Simulation summary

Task: estimate the r²SCAN + transition-state theory result for H at an interstitial site in amorphous In-Sn oxide (In:Sn = 5:1 at. ratio) (155-atom sample no. 4) (remark: a learned potential made the glass; not checked against measurements).
Answer: H/D diffusivity ratio, D$_{H}$/D$_{D}$, at 100 °C 1.0, H/D diffusivity ratio, D$_{H}$/D$_{D}$, at 200 °C 1.1, H/D diffusivity ratio, D$_{H}$/D$_{D}$, at 300 °C 1.1 and H/D diffusivity ratio, D$_{H}$/D$_{D}$, at 400 °C 1.1

Task: estimate the r²SCAN + transition-state theory result for H at an interstitial site in amorphous Sn-Zn oxide (Sn:Zn = 1:1 at. ratio) (155-atom sample no. 4) (remark: a learned potential made the glass; not checked against measurements).
Answer: H/D diffusivity ratio, D$_{H}$/D$_{D}$, at 100 °C 1.5, H/D diffusivity ratio, D$_{H}$/D$_{D}$, at 200 °C 1.5, H/D diffusivity ratio, D$_{H}$/D$_{D}$, at 300 °C 1.4 and H/D diffusivity ratio, D$_{H}$/D$_{D}$, at 400 °C 1.4

Task: estimate the r²SCAN + transition-state theory result for H interstitial in amorphous In-Sn-Zn-O (In:Sn:Zn = 3:1:2) (145-atom sample no. 6) (remark: a learned potential made the glass; not checked against measurements).
Answer: H/D diffusivity ratio, D$_{H}$/D$_{D}$, at 100 °C 3.4, H/D diffusivity ratio, D$_{H}$/D$_{D}$, at 200 °C 2.5, H/D diffusivity ratio, D$_{H}$/D$_{D}$, at 300 °C 2.1 and H/D diffusivity ratio, D$_{H}$/D$_{D}$, at 400 °C 1.9

Task: estimate the r²SCAN + transition-state theory result for H at an interstitial site in amorphous Ga-Zn oxide (Ga:Zn = 1:2 at. ratio) (156-atom sample no. 1) (remark: a learned potential made the glass; not checked against measurements).
Answer: H/D diffusivity ratio, D$_{H}$/D$_{D}$, at 100 °C 2.4 and H/D diffusivity ratio, D$_{H}$/D$_{D}$, at 200 °C 2.0

Task: estimate the r²SCAN + transition-state theory result for H interstitial in amorphous In-Ga-Zn-O (In:Ga:Zn = 3:1:1) (168-atom sample no. 3) (remark: a learned potential made the glass; not checked against measurements).
Answer: H/D diffusivity ratio, D$_{H}$/D$_{D}$, at 100 °C 1.6 and H/D diffusivity ratio, D$_{H}$/D$_{D}$, at 200 °C 1.4

Task: estimate the r²SCAN + transition-state theory result for H interstitial in amorphous In-Ga-Sn-O (In:Ga:Sn = 4:1:1) (155-atom sample no. 1) (remark: a learned potential made the glass; not checked against measurements).
Answer: H/D diffusivity ratio, D$_{H}$/D$_{D}$, at 100 °C 1.7

Task: estimate the r²SCAN + transition-state theory result for H interstitial in amorphous In-Ga-Zn-O (In:Ga:Zn = 10:1:1) (177-atom sample no. 7) (remark: a learned potential made the glass; not checked against measurements).
Answer: H/D diffusivity ratio, D$_{H}$/D$_{D}$, at 100 °C 2.0, H/D diffusivity ratio, D$_{H}$/D$_{D}$, at 200 °C 1.9, H/D diffusivity ratio, D$_{H}$/D$_{D}$, at 300 °C 1.9 and H/D diffusivity ratio, D$_{H}$/D$_{D}$, at 400 °C 1.8